compound; space group; system; functional; calculated electronic band gap [eV]; experimental value
NiRh3; #194; P = 8 GPa; TASK; 0.00; -
ReRu4Co3; Cmm2; at 1.5 GPa; PBEsol+DMFT; 0.00; -
RhTi2; #139; +3% uniaxial strain parallel to [001]; DFT-HSE06; 0.00; unstrained RhTi2 (phase not stated): band gap = 0 eV (a metal, no gap)
Mo3TaSSe7; #6; -; vdW-DF-C09; 0.00; -
PbBa2Te3; #164; (0001)-plane biaxial strain: +2%; TPSS; 1.59; -
ScMn2B6; Immm; -; PBEsol+DMFT; 0.00; -
PdHf5; #65; -0.5% uniaxial strain parallel to [100]; DFT-r2SCAN; 0.00; -
Cu3Zr5; #123; -; DFT-r2SCAN; 0.00; -
Al3Y2Si2; #12; -; DFT-HSE06; 0.00; -
Y4CNS2; #10; -; HSE03; 0.00; -
Ga2Al2N3As; #156; ε = -3.6% along [0001], all other strain components zero; OFR2; 0.00; -
wolframite-type scandium tantalate; #13; +1.2% uniaxial strain parallel to [010]; M06-HF; 12.79; -